| compound | space group | system | functional | DOS within ~0.4 eV of E_F [states/eV per atom] | spin polarization around the Fermi energy [%] | maximum spin magnetic moment on a single atom [Bohr magnetons] |
|---|---|---|---|---|---|---|
| HfTe3 | P21/m | V substituting for Hf, 1 in 8 | r2SCAN meta-GGA | 0.287 | 3.60 | 1.807 |